Q: What does HISS give for a polar-face SiO2/4H-SiC structure with one Si atom near the interface replaced by C (a-SiO2/4H-SiC(000-1) C-face, interface 2, 5.2 Å into the a-SiO2, site bonded to 4 O) (remark: one site in one model; not converged with the cell's size; the same calculation in HSE06 missed its lab check)?
A: The U_eff (q = -1) is -3.06 eV.